Simulation summary

DD-RSH-CAM gives trigonal C4Si3Ti (P3m1, trigonal) a calculated band gap of 1.69 eV.